1. Zr₂Ag (space group I4/mmm), P = 1.5 GPa: PET-OMat-S (machine-learned potential) minimum optical phonon frequency ω_min at the Γ point (imaginary modes negative) 114.7 cm⁻¹
2. AlCu2InO4 (space group P-3m1), -2.4% biaxial strain in the (0001) plane: PBE+D3(BJ) minimum optical phonon frequency ω_min at the Γ point (imaginary modes negative) 35.27 cm⁻¹
3. LiMg₂Pt (space group Fm3̄m), -0.5% equibiaxial strain in (001): DFT (PBE) minimum optical phonon frequency ω_min at the Γ point (imaginary modes negative) 153.3 cm⁻¹
4. CSi₃ (space group P4̄m2): PET-OMAD-S (machine-learned potential) minimum optical phonon frequency ω_min at the Γ point (imaginary modes negative) 210.7 cm⁻¹
5. GaInAlN3 (space group P3m1): PET-OMat-S (machine-learned potential) minimum optical phonon frequency ω_min at the Γ point (imaginary modes negative) 112.0 cm⁻¹
6. TiSiC₂ (space group P3m1): DFT (PBEsol) minimum optical phonon frequency ω_min at the Γ point (imaginary modes negative) 91.70 cm⁻¹, mean high-frequency relative permittivity 12.87, orientationally averaged refractive index in the long-wavelength limit 3.587
7. SnGe3 (space group P3m1), +4.5% shear strain between [1-100] and [11-20]: DFT-LDA minimum optical phonon frequency ω_min at the Γ point (imaginary modes negative) 41.02 cm⁻¹
8. CuAu-ordered Ga2AsSb (space group P-4m2): DFT (PBEsol) minimum optical phonon frequency ω_min at the Γ point (imaginary modes negative) 58.56 cm⁻¹
9. ordered K₀.₅Na₀.₅GaTe₂ (space group I422), +2% axial strain along [110] at fixed cross-section: DFT (PBEsol) minimum optical phonon frequency ω_min at the Γ point (imaginary modes negative) 44.28 cm⁻¹
10. HfSn₃O₈ (space group C222), constrained to the HfTi₃O₈ lattice: DFT (PBEsol) minimum optical phonon frequency ω_min at the Γ point (imaginary modes negative) -152.3 cm⁻¹, mean high-frequency relative permittivity 3.751, orientationally averaged refractive index in the long-wavelength limit 1.937
11. PdHf₂ (space group Fm3̄m): rev-vdW-DF2 minimum optical phonon frequency ω_min at the Γ point (imaginary modes negative) 134.0 cm⁻¹
12. TaTeSe, sheet, on the lattice of MoTeSe: MACE-MPA-0 (machine-learned potential) minimum optical phonon frequency ω_min at the Γ point (imaginary modes negative) 57.11 cm⁻¹
13. WS2 (space group P63/mmc), +3% biaxial strain in the (0001) plane: r2SCAN+D3(BJ)-ATM minimum optical phonon frequency ω_min at the Γ point (imaginary modes negative) 22.68 cm⁻¹, mean high-frequency relative permittivity 11.18 [expt.: unstrained WS2 (3R, R3m): electronic permittivity = 6.8 (along c, 77 K, derived from reflectance at 0.83 um, liquid-nitrogen temperature)]
14. cubic ZrN, +1.5% equibiaxial strain in (001): DFT (PBEsol) minimum optical phonon frequency ω_min at the Γ point (imaginary modes negative) 459.0 cm⁻¹
15. Cd2AsI (space group P3m1): r2SCAN+rVV10 minimum optical phonon frequency ω_min at the Γ point (imaginary modes negative) 27.98 cm⁻¹
16. YScGa₂N₄ (space group R3̄m): DFT (PBEsol) minimum optical phonon frequency ω_min at the Γ point (imaginary modes negative) 85.39 cm⁻¹
17. CaPbC₂O₆ (space group R3̄): MACE-MPA-0 (machine-learned potential) minimum optical phonon frequency ω_min at the Γ point (imaginary modes negative) 45.23 cm⁻¹
18. ordered Mg₀.₂Hg₀.₂Zn₀.₆S (space group R3m): PET-MAD-S 1.6 (machine-learned potential) minimum optical phonon frequency ω_min at the Γ point (imaginary modes negative) 25.18 cm⁻¹
19. Li₂SnGa₂As (space group P3m1): PET-OMAD-S (machine-learned potential) minimum optical phonon frequency ω_min at the Γ point (imaginary modes negative) 68.93 cm⁻¹
20. ordered Si₀.₃₇₅Ge₀.₆₂₅ (space group P4̄3m): DFT (PBEsol) minimum optical phonon frequency ω_min at the Γ point (imaginary modes negative) 81.13 cm⁻¹
21. In₃AlGa₂P₆ (space group P31m), +2% equibiaxial strain in (0001): DFT (PBEsol) minimum optical phonon frequency ω_min at the Γ point (imaginary modes negative) 63.86 cm⁻¹
22. Sc₂GaAl₃N₆ (space group Cm): MACE-MPA-0 (machine-learned potential) minimum optical phonon frequency ω_min at the Γ point (imaginary modes negative) 131.5 cm⁻¹
23. Sc2YGaN4 (space group Pmmm), on the lattice of Sc2InGaN4: DFT (PBEsol) minimum optical phonon frequency ω_min at the Γ point (imaginary modes negative) 42.38 cm⁻¹
24. Mg₂Si (space group Fm3̄m), constrained to the Mg₂Ge lattice: PET-OMAD-S (machine-learned potential) minimum optical phonon frequency ω_min at the Γ point (imaginary modes negative) 250.8 cm⁻¹
25. ordered AlP₀.₅Sb₀.₅ (space group R3m), -2% equibiaxial strain in (0001): PET-OMat-S (machine-learned potential) minimum optical phonon frequency ω_min at the Γ point (imaginary modes negative) 69.15 cm⁻¹
26. beta-CoGa, biaxially strained by -4.5% in the (001) plane, cell otherwise fixed: DFT (PBEsol) (remark: doubtful: differences from other cells or methods may come from unequal k-meshes, smearings or other settings) minimum optical phonon frequency ω_min at the Γ point (imaginary modes negative) 291.8 cm⁻¹
27. Hf₃S₅Te, nanosheet, under an in-plane biaxial strain of +6%: PET-OMat-S+D3(BJ) (machine-learned potential) minimum optical phonon frequency ω_min at the Γ point (imaginary modes negative) 50.81 cm⁻¹
28. wurtzite HgTe (space group P63mc), +1.5% biaxial strain in the (11-20) plane, other dimensions held: PET-MAD-S 1.6+D3(BJ) (machine-learned potential) minimum optical phonon frequency ω_min at the Γ point (imaginary modes negative) 19.21 cm⁻¹
29. Ag₃Ga (space group Pm3̄m): DFT-LDA minimum optical phonon frequency ω_min at the Γ point (imaginary modes negative) 94.43 cm⁻¹
30. ordered CuI₀.₂₅Cl₀.₇₅ (space group P4̄3m), -3% equibiaxial strain in (111): MACE-MPA-0 (machine-learned potential) minimum optical phonon frequency ω_min at the Γ point (imaginary modes negative) 37.50 cm⁻¹
31. Al₂NP (space group R3m), +1.2% equibiaxial strain in (0001): PET-OMat-S+D3(BJ) (machine-learned potential) minimum optical phonon frequency ω_min at the Γ point (imaginary modes negative) 151.2 cm⁻¹
32. AgCu₂Br₃ (space group I4̄m2): PET-OMat-S (machine-learned potential) minimum optical phonon frequency ω_min at the Γ point (imaginary modes negative) 27.19 cm⁻¹